Calculated properties

trivalent carbon defect bonded to three silicon atoms near the interface of SiO2 on the polar faces of 4H-SiC, 0.8 Å into the 4H-SiC from interface 2, the C face, (000-1), of 4H-SiC against SiO2, total charge 0, reaction: C• + H2 → C-H + H / r²SCAN+rVV10 (remark: one path at one site in one model; the H2 is bound to the site; the released atom ends up bonded, not free; the same calculation in HSE06 missed its lab check) / transition-state energy relative to the isolated neutral dangling bond and gas-phase H2: 0.99 eV / final-state energy relative to the isolated neutral dangling bond and gas-phase H2: 0.09 eV / reaction energy referenced to isolated reactants, with the products fully separated: 0.35 eV